Calculated properties

crystal; symmetry; functional; remark; result
Hf5SnSe12; F222; r²SCAN; -; volume per atom 26.3 Å3/atom
W6Ge2P; P-62m; optB86b-vdW; doubtful: it includes the strain energy of another functional's geometry; ΔE_f 0.15 eV atom⁻¹